formula & symmetry & system & functional & remark & result & experimental value \\
\hline
Sc12V8C19 & R3m & interstitial H & DFT-r2SCAN & - & binding energy of an extra hydrogen atom to the host lattice 0.58 eV; ΔV on adding one H atom -0.2 Å^3; difference in total cell magnetic moment (with minus without one interstitial H atom) 0.54 μB & - \\
Cr12 Cs1 Mo2 Nb14 Si6 Te2 V9 & P6̄m2 & - & DFT-r2SCAN & - & ΔEf -0.22 eV/atom & - \\
γ-sodium aluminate & - & - & DFT-r2SCAN & - & mass density 2.75 g cm⁻³; energy relative to competing phases -103 meV/atom & NaAlO2 (β, Pna21): density = 2.693 g/cm³ \\
Fe1 Ir2 Mg1(311) surface & Fm3̄m & - & DFT-r2SCAN & - & E_surf 2.45 J/m² & - \\
NaCu4S3 & R-3m & - & DFT-r2SCAN & - & mass density 4.87 g cm⁻³; energy relative to competing phases 9 meV/atom; atomization energy per atom 3.67 eV/atom; DOS at the Fermi level 0.50 per eV per atom & - \\
Sb3 Sc5 Zn1 & P6₃/mcm & - & r2SCAN+rVV10 & - & atomic volume 21.2 A^3/atom & - \\
strontium nitride fluoride (Sr₂NF) & R3̄m & - & r2SCAN+rVV10 & - & atomic volume 18.5 A^3/atom & - \\
As17 Si4 Sm18(0001) surface & R3̄m & - & DFT-r2SCAN & - & E_surf 0.71 J/m² & - \\
half-Heusler LiAlGe & - & - & DFT-r2SCAN & - & mass density 3.33 g cm⁻³; energy relative to competing phases -153 meV/atom; atomization energy per atom 3.37 eV/atom & - \\
Al19 S20 Te10 V1(031) surface & P1 & - & r2SCAN+rVV10 & may be polar & E_surf 0.81 J/m² & - \\
InSbF6 & R-3 & - & r2SCAN+rVV10 & - & bulk modulus 25 GPa & - \\
NaLiF2 & P4/mmm & - & DFT-r2SCAN & - & ΔEf -2.98 eV/atom & - \\